## MnTl$_2$Bi$_2$ (No. 72)
r²SCAN results
theoretical band gap: 0.00 eV